Simulation summary

Q: What does r²SCAN give for Pd3NiTiZr2As4 (Pm, no. 6)?
A: The bulk elastic modulus is 137 GPa.